* isolated system of one neutral sodium atom and one neutral ruthenium atom, most stable electronic state found, E = 0 for the dissociated atoms: scalar-relativistic PBE0 (remark: not checked against measurements) V(r = 0.2 Å) 9021.7 eV, V(r = 0.25 Å) 5551.7 eV, V(r = 0.3 Å) 3615.2 eV, V(r = 0.35 Å) 2483.0 eV, V(r = 0.4 Å) 1780.8 eV, V(r = 0.45 Å) 1305.0 eV
* alpha-TiCr₂, monocrystalline with (111) top facet, current flow in the plane of that facet and normal to [10-1], zero surface specularity: r2SCAN + a Boltzmann size-effect model (remark: not checked against measurements; its bulk resistivity comes from a calculation that missed its lab check) electrical resistivity at T = 295 K for a square cross-section interconnect line with 5 nm width 41.0 micro-ohm cm, electrical resistivity at T = 295 K for a square cross-section interconnect line with 10 nm width 27.3 micro-ohm cm, electrical resistivity at T = 295 K for a square cross-section interconnect line with 20 nm width 20.4 micro-ohm cm
* one H2O molecule on free-standing graphene with a divacancy: RPBE-D3(0) on r2SCAN+rVV10 geometries (remark: r2SCAN+rVV10 missed its lab check on the few such cases measured; bonds of the sheet break open; one such state, which may not be the lowest) energy relative to the free gas (dissociated and chemisorbed) -3.74 eV
* amorphous indium gallium zinc oxide with an atomic ratio of In:Ga:Zn = 2:1:1, Zn atom (bonded to 4 O at 1.98 to 2.08 Å), quenched sample no. 5, free of defects: LAK on r2SCAN geometries (remark: such values missed their lab check; a learned potential made the glass) ⁶⁷Zn quadrupole coupling constant (C_Q) 12.9 MHz
* bond breaking in a free BaO molecule to give neutral Ba and O atoms: ωB97M-V//ωB97X-D3(BJ) (remark: not checked against measurements) D_0 5.54 eV
* amorphous InGaZnO₄ with a surface OH density of 6.9 nm⁻², Al atom (in CH3Al; bonded to C, and to 3 O of the surface) of the adsorbed product of the step O-H* + O-AlMe2* → (O)2AlMe* + CH4 (earlier: AlMe3 monomer binds at O-H and loses Me as CH4), adsorbed at an areal density of 0.86/nm²: PBEsol ΔSCF on r2SCAN+rVV10 geometries (remark: its lab check passed, but had no case like this; one small patch, and a learned potential made the glass; the surface is metastable, as it has a lower form; its calibration, in a metal, may not carry over; the product may have lower forms) Al 2p3/2 BE (vs. E_vac of the adsorbate-free surface, one-point calibration to experiment) 78.04 eV
* an isolated pair of neutral Li and V atoms, lowest electronic state found, relative to the separate atoms: scalar-relativistic PBE0 (remark: not checked against measurements) V(r = 0.7 Å) 69.28 eV, V(r = 0.8 Å) 43.51 eV, V(r = 0.9 Å) 27.31 eV, V(r = 1 Å) 17.41 eV, V(r = 1.1 Å) 11.53 eV, V(r = 1.2 Å) 7.820 eV
* amorphous indium gallium zinc oxide (In:Ga:Zn = 1:3:6 in atomic ratio) with interstitial hydrogen, 154-atom model no. 1: HSE06 (relaxed in HSE06) (remark: a learned potential made the glass; the activation energy is too high, to judge by measurements) long-range migration enthalpy E_m from the ground-state site, q = +1 1.34 eV
* amorphous indium gallium zinc oxide with an atomic ratio of In:Ga:Zn = 1:3:2, Zn atom (bonded to 5 O at 1.94 to 2.41 Å), quenched sample no. 5, free of defects: HSE06 on r2SCAN geometries (remark: such values missed their lab check; a learned potential made the glass) ⁶⁷Zn quadrupole coupling constant (C_Q) 20.6 MHz
* amorphous In-Zn-O with In:Zn = 1:3, Zn atom (neighbours O at 1.94, 1.97, 2.03 and 2.24 Å; nearest metal Zn at 2.75 Å; 2.28 Å from the defect) at an O vacancy (charge +1; the missing O was bonded to 2 In and 2 Zn; nearest metals In at 1.8 Å, Zn at 2.3 Å, In at 2.6 Å, Zn at 3.2 Å and Zn at 3.3 Å): LAK on r2SCAN geometries (remark: not checked against measurements; a learned potential made the glass; it may ionize in a larger cell; the isotropic part lacks core polarization; this form is never the stable one in HSE06) isotropic HFCC of ⁶⁷Zn 10.9 MHz, ⁶⁷Zn hyperfine tensor eigenvalue closest to zero 8.6 MHz, intermediate-magnitude ⁶⁷Zn A-tensor principal component 9.9 MHz, ⁶⁷Zn hyperfine tensor eigenvalue of greatest magnitude 14.3 MHz
* solid W(iPr-amd)(C5Me5)(NtBu), molecular solid, space group: Pnma, formula units per primitive cell: 4: rev-vdW-DF2 average tungsten–nitrogen bond length 2.028 Å, average tungsten–carbon bond length 2.356 Å, shortest intermolecular H···H distance 2.00 Å, shortest intermolecular C···C distance 3.26 Å, closest intermolecular C···H contact 2.76 Å
* clean Mo(110), ordered monolayer of the thiol C12H10S (R-SH → RS* + ½ H2, R = biphenyl-4-yl), 4.09 molecules/nm², 2 per cell: optB88-vdW on rev-vdW-DF2 geometries (remark: not checked against measurements; noisy by about 0.05 eV) surface work function prior to functionalisation 4.85 eV
* OH adsorbed on β-Si3N4(0001) with 6.0 OH and 6.0 NH per nm², coverage 0.67 per nm², reacted: OH2 (with H from the surface, unbound): HSE06-D3//r2SCAN+rVV10 (remark: not checked against measurements; the surface is metastable, as it has a lower form; other products may be lower) ΔE_ads, reactive, from the gas phase (exothermic < 0) -0.51 eV
* SiBr adsorbed on Si-terminated tetragonal WSi2(112): rev-vdW-DF2 nearest-neighbor distance from adsorbate Si to surface Si 2.30 Å, shortest Si–W bond length between adsorbate and surface 2.51 Å, d(Si–Br) in the adsorbate 2.25 Å
* gaseous WCl2Br⁻, quintet, anion of: bromodichlorotungsten: ωB97X-D3(BJ) length of the shortest bond between central W and ligand Cl 2.357 Å, longest W–Cl distance from the central atom to a ligand 2.372 Å, distance between W and Br 2.520 Å, narrowest Br–W–Cl angle 93 degrees, widest angle at tungsten between W–Br and W–Cl bonds 136 degrees, angle subtended at W by two Cl atoms 132 degrees
* O2 adsorbed on Si0.5Ge0.5(100)-(2×1), with one H on each dimer atom, coverage 0.82 per nm², intact: r2SCAN+rVV10 (remark: one random arrangement of the alloy; at best metastable, as a reacted form is lower in r2SCAN+rVV10; a bond of the surface opens) shortest bond from adsorbate O to surface Si 1.70 Å, largest O-O bond length change upon adsorption 0.304 Å